When the (1 0 0) ordered Ta$_{0.5}$Nb$_{0.5}$Ge$_2$ surface in C2/m (8.5 Å film) is calculated with r²SCAN+SOC, the calculated band gap is 0.00 eV.